First-principles data

r2SCAN meta-GGA predicts that the neutral C vacancy (site 2 of 4) in ordered Si3.5Ge1.5C2 (space group No. 1) (28-atom cell, from the pure elements) has a defect formation enthalpy ΔH_f of 1.4 eV. DFT (PBEsol) predicts that neutral La on the Mn site in La2MnIr3 (space group No. 166) (24-atom cell, from the pure elements) has a defect formation enthalpy ΔH_f of 0.9 eV. HSE06 hybrid DFT predicts that the neutral In vacancy in PtInF6 (space group No. 2) (32-atom cell, from the pure elements) (remark: doubtful: it includes the strain energy of another functional's geometry) has a defect formation enthalpy ΔH_f of 3.6 eV. r2SCAN meta-GGA predicts that a neutral I vacancy (site 2 of 2) in Na2TlSbI6 (space group R3) (30-atom cell, from the pure elements) has a defect formation enthalpy ΔH_f of 2.0 eV.